First-principles data

Within LC-ωPBE-D3(BJ)/SMD//B3LYP-D4, NH<sub>3</sub>-mediated aqueous Si–N bond hydrolysis in the Si(OSiH<sub>3</sub>)(NH<sub>2</sub>)<sub>2</sub>-NHSiH<sub>3</sub> cluster model of SiO_xN_y (3 extra explicit H2O, [etchant] = 1 M, associative pathway) (remark: this method missed its lab check) is found to have a free energy of the pre-reaction complex with respect to the isolated reactants at 25 °C of 24.1 kJ/mol, a Gibbs free energy change at 25 °C from the separated reactants to transition state 1 (Si-O bond-forming step) of 49.6 kJ/mol, a G(first intermediate, adduct) − G(separated reactants) at 25 °C of 44.2 kJ/mol, a Gibbs free energy change from the separated reactants to the second intermediate, an adduct, at 25 °C of 42.4 kJ/mol, a ΔG(separated reactants → adduct IM3) at 25 °C of -8.3 kJ/mol and a relative Gibbs energy of TS4 (hydrogen transfer, 25 °C, separated reactants taken as zero) of 41.1 kJ/mol.
Within ωB97M-V/SMD//B3LYP-D4, the aqueous oxidation of the Ge-H bond in GeH<sub>3</sub>-H by H<sub>2</sub>O<sub>2</sub> with HF (one-step oxidation mechanism, with 3 additional explicit waters, etchant as a preformed complex at 1 M) (remark: this method missed its lab check) is found to have a free energy of the pre-reaction complex with respect to the isolated reactants at 25 °C of 24.0 kJ/mol and a G(product complex) − G(separated reactants) at 25 °C of -345.1 kJ/mol.
the aqueous cleavage of the Si-Si bond of SiH2-SiH2 in the ring SiH2(SiH2)4 (a cluster model of amorphous silicon) by water (+3 explicit H2O, pure H2O, direct, no adduct) was studied in LC-ωPBE-D3(BJ)/SMD//B3LYP-D4 (remark: this method missed its lab check), where its free energy of the pre-reaction complex with respect to the isolated reactants at 25 °C equals 20.3 kJ/mol, its ΔG‡(TS1) vs. separated reactants, Si-O forms, Si-Si breaks, 2 H transfers, 25 °C equals 125.3 kJ/mol, its Gibbs free energy of the intermediate (bond cleaved, new group on the central atom) relative to the separated reactants at 25 °C equals 115.5 kJ/mol, its TS2 free energy vs. free reactants (2 H transfers, 25 °C) equals 110.5 kJ/mol and its G(product complex) − G(separated reactants) at 25 °C equals -42.9 kJ/mol.
the NH<sub>3</sub>-promoted aqueous hydrolysis of the Si-Si bond of Si(SiH<sub>3</sub>)<sub>3</sub>-SiH<sub>3</sub> (Si cluster model) (3 extra explicit H2O, [etchant] = 1 M, associative pathway) was studied in LC-ωPBE-D3(BJ)/SMD//B3LYP-D4 (remark: this method missed its lab check), where its free energy of the pre-reaction complex with respect to the isolated reactants at 25 °C equals 28.4 kJ/mol, its ΔG at 25 °C from the separated reactants to the first transition state (Si–O bond formation with hydrogen transfer) equals 89.5 kJ/mol, its G(first intermediate, adduct) − G(separated reactants) at 25 °C equals 82.2 kJ/mol, its G<sub>rel</sub> of the second TS (Si–Si bond rupture, 25 °C, zero at the isolated reactants) equals 121.9 kJ/mol, its ΔG of the second intermediate vs. separated reactants (bond broken, new group bound to the center, 25 °C) equals 110.4 kJ/mol and its G(product complex) − G(separated reactants) at 25 °C equals -8.5 kJ/mol.
Within PBE0-D3(BJ)/SMD//B3LYP-D4, the aqueous oxidation of the Si-H bond of SiH2(NH2)-H (a cluster model of hydrogen-rich nitride or polysilazane) by peracetic acid (multistep oxidation in 1 M etchant with 3 extra explicit solvent waters) (remark: this method missed its lab check) is found to have a free energy of the pre-reaction complex with respect to the isolated reactants at 25 °C of 16.1 kJ/mol, a ΔG<sub>IM</sub> relative to the sum of the isolated reactants (adduct intermediate, T = 25 °C) of -21.3 kJ/mol, a ΔG(isolated reactants → TS2) at 25 °C (H-O forms while Si-H and O-O break in TS2) of 26.9 kJ/mol and a G(product complex) − G(separated reactants) at 25 °C of -453.1 kJ/mol.
Si-H bond cleavage in Si(SiH<sub>3</sub>)(SnH<sub>3</sub>)(OH)-H (a cluster model of SiGeSn) by F⁻ in aqueous solution (3 extra explicit H2O, [etchant] = 1 M, associative pathway) was studied in ωB97M-V/C-PCM//B3LYP-D4 (remark: this method missed its lab check), where its free energy of the pre-reaction complex with respect to the isolated reactants at 25 °C equals 21.5 kJ/mol, its ΔG<sub>IM</sub> relative to the sum of the isolated reactants (adduct intermediate, T = 25 °C) equals 21.4 kJ/mol, its Gibbs free energy of TS2 (Si–H cleavage and 3 H transfers) relative to the separated reactants at 25 °C equals 79.6 kJ/mol and its G(product complex) − G(separated reactants) at 25 °C equals -48.8 kJ/mol.
the aqueous reaction Si(OH)<sub>3</sub>-NH<sub>2</sub> + HF<sub>2</sub>⁻ (Si–N scission, SiN_x cluster model) (4 extra explicit H2O, [etchant] = 1 M, associative pathway) was studied in r²SCAN-D4/SMD//B3LYP-D4 (remark: this method missed its lab check), where its free energy of the pre-reaction complex with respect to the isolated reactants at 25 °C equals -10.7 kJ/mol, its Gibbs free energy change at 25 °C from the separated reactants to transition state 1 (Si-F bond-forming step) equals 10.5 kJ/mol, its ΔG<sub>IM</sub> relative to the sum of the isolated reactants (adduct intermediate, T = 25 °C) equals -40.8 kJ/mol, its ΔG‡(TS2) with respect to the separated reactants for Si–N bond scission at 25 °C equals -23.7 kJ/mol and its G(product complex) − G(separated reactants) at 25 °C equals -50.2 kJ/mol.
the aqueous cleavage of the Si-H bond of Si(SiH3)3-H (a cluster model of silicon) by OH⁻ (4 further explicit waters, etchant at 1 mol/L, associative path) was studied in DLPNO-CCSD(T)/CBS//B3LYP-D4 plus ωB97M-V/SMD solvation (remark: this method missed its lab check), where its free energy of the pre-reaction complex with respect to the isolated reactants at 25 °C equals 30.6 kJ/mol, its Gibbs free energy change at 25 °C from the separated reactants to transition state 1 (Si-O bond-forming step) equals 59.2 kJ/mol, its ΔG<sub>IM</sub> relative to the sum of the isolated reactants (adduct intermediate, T = 25 °C) equals 46.1 kJ/mol, its ΔG‡ of TS2 (Si–H scission with H transfer, 25 °C) measured from the separated reactants equals 88.9 kJ/mol and its G(product complex) − G(separated reactants) at 25 °C equals -51.6 kJ/mol.